First-principles data

Compound  Symmetry  System  Method  Result  observed
orthorhombic RaAu2Cl6  Immm  -  PBEsol  volume 27 Å³ per atom  -
trigonal GaAl2BAs4  P3m1  -  PBEsol  volume 20 Å³ per atom  -
cubic Ti6RhNi  Pm-3  -  MACE-MPA-0 (machine-learned potential)  shear modulus (Hill average) 29.77 GPa; Young's modulus (Hill average) 83.10 GPa; elastic constant C11 160.8 GPa; elastic constant C12 119.0 GPa; elastic constant C44 37.70 GPa; Poisson's ratio (Hill average) 0.396  -
trigonal In2AlN2P  P3m1  -  r2SCAN+SOC  volume 17 Å³ per atom  -
trigonal Ba3OS2  P-3m1  -  r2SCAN0  computed smallest direct gap 4.100 eV  -
rhombohedral barium selenide  R3m  in the BaTe lattice  AM05  computed band gap 2.2 eV  unstrained BaSe (NaCl structure, Fm-3m): band gap 3.42 eV (2 K, indirect, X-Gamma)
trigonal Ca2VI6  P-31m  -  vdW-DF2  volume 41 Å³ per atom  -
rhombohedral CsRb2BiF6  R3  biaxially strained by -1% in the (0001) plane  PBEsol  lowest optical phonon at the zone centre (negative if imaginary) 60.39 cm⁻¹; mean electronic relative permittivity 2.276; long-wavelength refractive index (mean over directions) 1.509; birefringence (extraordinary less ordinary index) -0.013  -